* Ti2Pt2S3Se5 (Pm), +2.25% uniaxial strain along [001]: optB88-vdW mean atomic volume 22 Å^3/atom
* tetragonal ScAgFr₂Br₂Cl₄ (I4/mmm, No. 139): AM05 E_f -1.6 eV per atom
* Ba2CaSrTaNbO9 (P3m1): N12 electron effective mass 0.95 m_0
* cubic Li₆SbO₅I (F4̄3m, No. 216): HSE06 (remark: doubtful: it includes the strain energy of another functional's geometry) E_f -1.7 eV per atom
* tetragonal ScRbO₂ (P4/nmm, No. 129): HSE06 calculated VBM–CBM gap 5.1 eV
* tetragonal ScFe₂WN (P4/mmm, No. 123): WC magnetization M 0.0 μB/atom
* tetragonal InLaMg₂Si (I4mm, No. 107): PBEsol K_0 59 GPa
* monoclinic Zn₂Ag₄CaSr₅ (C2/m, No. 12): LDA E_f -0.2 eV per atom
* LaAlSe2 (Pmn21): TM calculated lowest direct band-gap energy E_dir 1.461 eV
* rhombohedral Zn₆S₃Se₂Te (R3m, No. 160): PET-OMat-S (machine-learned potential) K_0 58 GPa
* InGa2Al3N6 (P3m1): HSE06 E_f -0.9 eV per atom
* hexagonal Al₃ZnTi₃Si₂ (P6̄2m, No. 189), with the lattice vectors of Sc₃ZnAl₃Si₂: mTASK calculated VBM–CBM gap 0.0 eV